Calculations on Cl replacing O (ClO) in Ba3 O1 Sb2 (space group Pbam) with r2SCAN+rVV10 with HSE06 band edges (remark: further charges may be stable) yield an unpaired electron number in the q = +1 state of 0.00 and an unpaired electron number in the q = 0 state of 1.

With r2SCAN+rVV10 with HSE06 band edges, we obtain for Ni replacing Sn (NiSn) in beta-SnSe (remark: By its imaginary polar vibration the perfect crystal would distort at 0 K, and these numbers are for the undistorted form) an unpaired electron number in the q = 0 state of 2, an unpaired electron number in the q = -1 state of 1 and an unpaired electron number in the q = -2 state of 0.00.

With r2SCAN+rVV10 with HSE06 band edges, we obtain for a S antisite on the Ge site (SGe) in β-GeS2 (space group P2_1/c) (Wyck. 4e, frac. coords [0.34, 0.5, 0.7]) (remark: further charges may be stable) an unpaired electron number in the q = +1 state of 1, an unpaired electron number in the q = 0 state of 0.00 and an unpaired electron number in the q = -2 state of 0.00.

With r2SCAN+rVV10 with HSE06 band edges, we obtain for O replacing Sb (OSb) in Ba1 Mg2 Sb2 (space group P-3m1) an unpaired electron number in the q = +1 state of 0.00, an unpaired electron number in the q = 0 state of 1 and an unpaired electron number in the q = -1 state of 0.00.

Calculations on Se on Zn's site in Zn2SnSe4 (space group I-4) (site 2c at 0 0.5 0.25) with r2SCAN+rVV10 with HSE06 band edges yield an unpaired electron number in the q = +2 state of 0.00, an unpaired electron number in the q = +1 state of 1, an unpaired electron number in the q = 0 state of 0.00, an unpaired electron number in the q = -1 state of 1 and an unpaired electron number in the q = -2 state of 0.00.

Calculations on Al replacing Ge (AlGe) in Ge1 Pd1 S2 Se1 (space group C2/m) with r2SCAN+rVV10 with HSE06 band edges yield an unpaired electron number in the q = 0 state of 1 and an unpaired electron number in the q = -1 state of 0.00.

Calculations on O replacing P (OP) in zinc blende BP (space group F-43m) with r2SCAN with HSE06 band edges yield an unpaired electron number in the q = +1 state of 0.00, an unpaired electron number in the q = 0 state of 1 and an unpaired electron number in the q = -1 state of 0.00.

Calculations on Sn replacing Mo (SnMo) in 2H-MoS2 with r2SCAN+rVV10 with HSE06 band edges yield an unpaired electron number in the q = -1 state of 1 and an unpaired electron number in the q = -2 state of 0.00.

With r2SCAN+rVV10 with HSE06 band edges, we obtain for interstitial Te in Cd2TeSe (space group P-4m2) an unpaired electron number in the q = +2 state of 0.00, an unpaired electron number in the q = +1 state of 1 and an unpaired electron number in the q = 0 state of 0.00.

Calculations on a Zn antisite on the Ge site (ZnGe) in beta-NaFeO2-type ZnGeN2 with r2SCAN with HSE06 band edges yield an unpaired electron number in the q = -1 state of 1 and an unpaired electron number in the q = -2 state of 0.00.

Calculations on Zr replacing Lu (ZrLu) in Lu1 O4 Ta1 (space group I4_1/a) with r2SCAN with HSE06 band edges yield an unpaired electron number in the q = +1 state of 0.00, an unpaired electron number in the q = 0 state of 1 and an unpaired electron number in the q = -1 state of 0.00.

With r2SCAN with HSE06 band edges, we obtain for a Pd self-interstitial (Pd_i) in Nb2 Pd3 Se8 (space group Pbam) (remark: further charges may be stable) an unpaired electron number in the q = +1 state of 1 and an unpaired electron number in the q = 0 state of 0.00.

Calculations on Mn replacing Zn (MnZn) in Ag1 O4 P1 Zn1 (space group P2_1) (2a (0.06, 0.69, 0.67)) with r2SCAN with HSE06 band edges (remark: further charges may be stable) yield an unpaired electron number in the q = +1 state of 4 and an unpaired electron number in the q = 0 state of 5.

Calculations on Ga replacing Ge (GaGe) in ordered GeSe0.75S0.25 (space group P-1) (Wyck. 2i, x/a = 0.24, y/b = 0.87, z/c = 0.38) with r2SCAN+rVV10 with HSE06 band edges yield an unpaired electron number in the q = +1 state of 0.00, an unpaired electron number in the q = 0 state of 1 and an unpaired electron number in the q = -1 state of 0.00.

With r2SCAN with HSE06 band edges, we obtain for La replacing Sr (LaSr) in Ag5 S6 Sr2 Y1 (space group C2/m) (remark: further charges may be stable) an unpaired electron number in the q = +1 state of 0.00 and an unpaired electron number in the q = 0 state of 1.

With r2SCAN with HSE06 band edges, we obtain for Fe on Ta's site in Ta9VO25 (space group I-4) (site 8g at 0.12 0.68 1.0) (remark: further charges may be stable) an unpaired electron number in the q = +2 state of 1, an unpaired electron number in the q = 0 state of 3, an unpaired electron number in the q = -1 state of 4, an unpaired electron number in the q = -2 state of 5 and an unpaired electron number in the q = -3 state of 4.